Simulation summary

MgYNO (P4/mmm) was studied in HSE06 hybrid DFT, where its theoretical density equals 4.732 g/cm^3, its average distance from each atom to its closest neighbor equals 2.249 Å, its lattice parameter a equals 3.343 Å, its c equals 4.498 Å and its mean Mg-site bond distance (CN = 6) equals 2.325 Å.
monoclinic InGa2Te2 (indium gallium telluride) (No. 8) was studied in r2SCAN meta-GGA, where its theoretical density equals 6.310 g/cm^3, its average distance from each atom to its closest neighbor equals 2.920 Å, its mean In–neighbor distance (6 nearest neighbors) equals 3.055 Å and its mean Ga–neighbor distance (6 nearest neighbors) equals 2.977 Å.
trigonal MoCo2Au2 intermetallic (No. 164) was studied in r2SCAN meta-GGA, where its theoretical density equals 13.51 g/cm^3, its average distance from each atom to its closest neighbor equals 2.680 Å, its lattice parameter a equals 2.760 Å, its c equals 11.32 Å and its mean Co-site bond distance (CN = 12) equals 2.725 Å.
tetragonal ordered K2RbAu2Br0.5Cl0.5 (No. 119) was studied in r2SCAN meta-GGA, where its theoretical density equals 5.430 g/cm^3, its average distance from each atom to its closest neighbor equals 3.397 Å, its lattice parameter a equals 5.608 Å, its c equals 23.93 Å, its mean Rb–neighbor distance (8 nearest neighbors) equals 3.474 Å and its mean K–neighbor distance (8 nearest neighbors) equals 3.426 Å.